Simulation summary

PBE0 run on magnesium aluminum oxide (MgAl10O16) in R3m, #160 finished: calculated smallest direct gap = 7.483 eV
HSE06 run on Ga7As6Sb in R3m, +2% biaxial strain in the (0001) plane finished: calculated smallest direct gap = 0.366 eV